Simulation summary

formula, system, functional, remark, distance from adsorbate O to the bonded surface N atom [Å], "min. accepted H-bond length (H···A, donor N) [Å]", height above the topmost non-hydrogen atom of the adsorbate-free surface [Å]
β-Si3N4(0001) with 6.0 NH2 and 6.0 NH per nm², "O atom (bonded to N of the surface; accepting 2 H bonds from N) of adsorbed atomic O, coverage 0.67 per nm²", r2SCAN+rVV10, "at best metastable, as a reacted form is lower", 1.40, 1.72, 0.3